| compound | space group | system | functional | result |
|---|---|---|---|---|
| VCuIn | P4/nmm | - | r²SCAN | density of states within about 0.4 eV of the Fermi level 0.507 states/eV per atom |
| palladium copper silver antimonide (Pd3CuAgSb) | Pmmm, no. 47 | superlattice with 1/1 periodicity | HSE | density of states within about 0.4 eV of the Fermi level 0.322 states/eV per atom |
| Rh-Ir-Pt compound Rh6IrPt | P4/nmm, no. 129 | superlattice with 2/2 periodicity | r²SCAN | density of states within about 0.4 eV of the Fermi level 1.358 states/eV per atom |
| NbSeS | R3m, no. 160 | superlattice with 1/1 periodicity | HSE06+D3(BJ) | density of states within about 0.4 eV of the Fermi level 0.600 states/eV per atom; shear modulus (Hill average) 40.46 GPa; Young's modulus (Hill average) 99.79 GPa; elastic constant C11 192.3 GPa; elastic constant C12 60.49 GPa; elastic constant C13 9.25 GPa |
| CsKGa2Pb2 | P4mm | - | r²SCAN | density of states within about 0.4 eV of the Fermi level 0.285 states/eV per atom |
| Ti-Nb compound TiNb2 | Cmcm, no. 63 | - | GGA-PBEsol | density of states within about 0.4 eV of the Fermi level 1.483 states/eV per atom |
| AgInSe2 | R3m | - | HSE | density of states within about 0.4 eV of the Fermi level 0.101 states/eV per atom |
| scandium cobalt carbide (ScCoC2) | Amm2, no. 38 | - | HISS | density of states within about 0.4 eV of the Fermi level 0.173 states/eV per atom |